1. near-interface oxygen vacancy in a-La2O3/a-HfO2, layer: amorphous La2O3, distance from interface 2: 0.4 Å, bonded atoms: 1 Hf + 3 La: TASK (remark: one site in one model; shallow levels aren't counted; the defect moves or rebonds away from this site; a lower structure may be missing) stable charge state q at EF = EV (amorphous La2O3) 2 e, most stable charge state when EF lies at the CBM of a-La2O3 0.00 e
2. P-4m2 phase of Si3Ge with antimony substituted for 1.56% of its germanium atoms (1.9×10²⁰ dopants per cm³), periodically doped ordered alloy, neutral impurities, r2SCAN cell parameters from before doping, excluding SOC: TASK on r2SCAN geometries (remark: not checked against measurements) Ec(0.33 of Γ→Z) − E_CBM in the undoped host 0.254 eV, change on doping in the energy of the conduction valley at 0.33 of the way from Γ to Z relative to the band edge 0.026 eV
3. the gas-phase ligand exchange RhCl3 + GeH4 → RhHCl2 + GeH3Cl: r2SCAN-D4//ωB97X-D3(BJ) (remark: not checked against measurements; a ground state's spin is unsure) 298 K reaction enthalpy -87.0 kJ mol⁻¹
4. adsorbate-free Y2O3(111) in the bixbyite structure, surface Y atom (bonded to 5 O, and to Cl of the adsorbate; 1.1 Å below the adsorbate-free surface's top heavy atom; Y-O 2.17 to 2.31 Å, Y-adsorbate Cl 2.74 Å; one of 4 alike) beside reacted HfCl4 (split into Cl3Hf (on O and Y) and Cl (on Y)), θ = 0.52 nm⁻²: r2SCAN ΔSCF on r2SCAN+rVV10 geometries (remark: its lab check passed, but had no case like this; other products may be lower; less sure for a transition metal in a compound) EB(Y 3d5/2) − EB(substrate Y 3d5/2) 0.13 eV, Y 3d5/2 CLS in the initial-state approximation, relative to the substrate peak 0.07 eV, final-state term of ΔEB(Y 3d5/2) relative to the substrate peak 0.06 eV
5. hydroxylated (101) face of α-cristobalite SiO2 with 4.9 OH nm⁻² present as single silanols, band of the bend of OH bonded to Si (the higher in wavenumber of 2 such; one mode per cell) at the reacting site after the step O-HfI3* + NH3 → O-HfI2(NH2)* + HI (earlier: HfI4 binds at O-H and loses I as HI), computational cell 1.6 nm² in area: rev-vdW-DF2 (remark: such values missed their lab check in r2SCAN+rVV10; the product may have lower forms) harmonic vibrational wavenumber ν̃ 1124 cm^-1
6. orthorhombic RhSi (Pnma, No. 62), one P atom captured by the Rh monovacancy, P coordination: 5 Rh + 3 Si, one Si shifted from Si site to Rh site, includes vacancy creation, P source: PH3 (H2 evolved), reference for removed Rh: pure element: r2SCAN+rVV10 on rescaled r2SCAN geometries (remark: not checked against measurements) E_sol (no ZPE) 2.94 eV, heat of solution with the ZPE correction calculated in r2SCAN 2.76 eV
7. cubic NbN (Fm-3m, No. 225), uniaxial tension along [111] superimposed on a constant hydrostatic tensile stress of 2 GPa, other stress components relaxed, stress and strain relative to the hydrostatic state: DFT-r2SCAN (remark: in r2SCAN the structure is unstable, or nearly so, even before it's strained) transverse strain ε⊥ orthogonal to [1-10] and the load under an applied tensile strain of 45% -8.5 %, transverse strain ε⊥ orthogonal to [1-10] and the load under an applied tensile strain of 47.5% -8.6 %, transverse strain ε⊥ orthogonal to [1-10] and the load under an applied tensile strain of 50% -8.8 %, transverse strain ε⊥ orthogonal to [1-10] and the load under an applied tensile strain of 52.5% -8.9 %, transverse strain ε⊥ orthogonal to [1-10] and the load under an applied tensile strain of 55% -9.0 %, transverse strain ε⊥ orthogonal to [1-10] and the load under an applied tensile strain of 57.5% -9.0 %
8. bond scission in Ta(CH3OH)(CH3O)3N* to give Ta(CH3O)3N* and CH3OH* on the N-terminated ε-TaN(10-11) slab: rev-vdW-DF2 (remark: this method missed its lab check) energy barrier for the surface reaction from the adsorbed initial state 0.32 eV
9. hydroxylated β-Ga2O3(010) bearing 5.8 terminal and 5.8 bridging OH groups per nm², reaction O-H* + ZnEt2 → O-ZnEt* + C2H6 (first ligand exchange), simulation box cross-sectional area: 1.37 nm2: transition-state theory on HSE06-D3(BJ)//r2SCAN+rVV10 (remark: r2SCAN+rVV10 missed its lab check on barriers) base-10 log of the elementary-step rate constant, in s⁻¹, from the adsorbed initial state at 100 °C 8.9, base-10 log of the elementary-step rate constant, in s⁻¹, from the adsorbed initial state at 200 °C 9.8, base-10 log of the elementary-step rate constant, in s⁻¹, from the adsorbed initial state at 300 °C 10.3, base-10 log of the elementary-step rate constant, in s⁻¹, from the adsorbed initial state at 400 °C 10.7
10. aqueous conversion of [As(C2H4NO2)(OH)3]⁻ (seesaw, singlet, ligand bound by 1 amine N) to [AsO(C2H4NO2)(OH)]⁻ (trigonal pyramidal, singlet, ligand bound by 1 amine N), balanced by liquid water; ligand, in any protonation state: glycinate: PBE0-D3(BJ)/SMD//B3LYP-D4 with no outer waters (remark: not checked against measurements) standard ΔG at 25 °C 8.6 kJ mol⁻¹
11. gas-phase Ti(CH3CH(CH3)O)4 + HI → Ti(CH3CH(CH3)O)3I + CH3CH(CH3)OH: PW6B95-D3(BJ)//ωB97X-D3(BJ) (remark: the same calculation in ωB97M-V missed its lab check on transition metals' reaction enthalpies) 298 K reaction enthalpy -22.4 kJ mol⁻¹
12. ordered Hf0.5Zr0.5O2 (Pc, No. 7), Ta replacing Hf neighboring a H interstitial, polar orthorhombic phase, Hf and Zr in alternate (001) planes, charge 0, atom: Zr with 7 O at 2.05 to 2.36 Å and 1 H at 2.15 Å, 2.2 Å from the defect: DFT-r2SCAN ground-state q_Bader(Zr) 2.64 e, defect-induced change in the Bader charge on zirconium -0.03 e